First-principles data

monoclinic HfZr2MoC4 in C2/m, #12 by HSE06 hybrid DFT (remark: doubtful: it includes the strain energy of another functional's geometry) => ΔE_f -0.7 eV per atom
tetragonal La3Fe2B2N3 in I4/mmm, #139 by r2SCAN meta-GGA => ΔE_f -1.0 eV per atom
trigonal CdZn5Se4TeS in P3, #143 by SevenNet-l3i5 (machine-learned potential) => ΔE_f -0.7 eV per atom
hexagonal LaPt4Pd in P6/mmm, #191 by DFT (PBEsol) => ΔE_f -0.7 eV per atom
CoCuSn2 in P-6m2 by r2SCAN meta-GGA => ΔE_f 0.1 eV per atom
NbW4CN4 in P3m1 by OFR2 (remark: doubtful: it includes the strain energy of another functional's geometry) => ΔE_f -0.5 eV per atom
Ta3VCu2 in Amm2 by DFT (PBEsol) => ΔE_f 0.1 eV per atom
monoclinic BaSrPt2Al3 in Cm, #8 by PET-MAD-S 1.6 (machine-learned potential) => ΔE_f -0.9 eV per atom
tetragonal RuSn2 in I4/mcm, #140 by r2SCAN+rVV10 => ΔE_f -0.1 eV per atom
monoclinic Sc3Zr2Co2 in C2/m, #12 by BEEF-vdW (remark: doubtful: it includes the strain energy of another functional's geometry) => ΔE_f -0.2 eV per atom
ErSeO3Cl in Pnma by r2SCAN meta-GGA (remark: doubtful: it includes the strain energy of another functional's geometry) => ΔE_f -2.3 eV per atom
PtNb2Se6 in C2/m, sheet, 1 layer by HSE06+D3(BJ) (remark: doubtful: it includes the strain energy of another functional's geometry) => ΔE_f -0.6 eV per atom
SrPd2InSi in P4/nmm by LAK (remark: doubtful: it includes the strain energy of another functional's geometry) => ΔE_f -0.6 eV per atom
monoclinic La3Pt3InGaSn in Pm, #6 by r2SCAN meta-GGA => ΔE_f -1.1 eV per atom
monoclinic Zr3SiGe2 in C2/c, #15 by HSE06 hybrid DFT (remark: doubtful: it includes the strain energy of another functional's geometry) => ΔE_f -0.9 eV per atom
monoclinic Pb8Se3Te5 in P2/m, #10 by LAK => ΔE_f -0.6 eV per atom
Pt3Ni5 in R3m by DFT (PBEsol) => ΔE_f 0.0 eV per atom
monoclinic Hg2Mg3ZnSSe5 in Cm, #8 by r2SCAN meta-GGA => ΔE_f -0.9 eV per atom
tetragonal YAgS2 in P-421m, #113 by SevenNet-0 (machine-learned potential) => ΔE_f -1.3 eV per atom
cubic Ta3NbRh12 in Im-3m, #229 by MACE-MPA-0 (machine-learned potential) => ΔE_f -0.6 eV per atom
tetragonal Co5Cu2Al7 in P4/mmm, #123 by DFT (PBEsol) => ΔE_f -0.5 eV per atom
trigonal Hf2N in P-3m1, #164 by OFR2 (remark: doubtful: it includes the strain energy of another functional's geometry) => ΔE_f -1.4 eV per atom
monoclinic SnGe2Te6 in C2/c, #15 by DFT-LDA (remark: doubtful: it includes the strain energy of another functional's geometry) => ΔE_f 0.0 eV per atom
tetragonal WRh in P4/mmm, #123 by r2SCAN meta-GGA => ΔE_f -0.1 eV per atom
monoclinic WMo4S10 in Cm, #8, 2D form, 1-layer by r2SCAN meta-GGA (remark: doubtful: it includes the strain energy of another functional's geometry) => ΔE_f -1.0 eV per atom
TiZnBi in I4/mmm by PET-OMat-S (machine-learned potential) => ΔE_f -0.2 eV per atom
tetragonal RhZn8 in I4/mmm, #139 by vdW-DF-cx (remark: doubtful: it includes the strain energy of another functional's geometry) => ΔE_f -0.1 eV per atom
SrVZnF6 in P312 by r2SCAN+rVV10 (remark: doubtful: it includes the strain energy of another functional's geometry) => ΔE_f -3.3 eV per atom
monoclinic W2ReS4Se2 in Cm, #8 by SG4 (remark: doubtful: it includes the strain energy of another functional's geometry) => ΔE_f -0.6 eV per atom
rhombohedral B2PSb in R3m, #160 by r2SCAN meta-GGA => ΔE_f 0.1 eV per atom
Hf2SnSe6 in C2/m by SevenNet-0 (machine-learned potential) (remark: doubtful: it includes the strain energy of another functional's geometry) => ΔE_f -1.0 eV per atom
rhombohedral Al5P2Sb3 in R3m, #160 by HSE06 hybrid DFT => ΔE_f -0.4 eV per atom